formula, space group, theory, remark, top optical phonon [cm⁻¹]
CaAl2S4, R-3m, rVV10, without LO-TO splitting, 567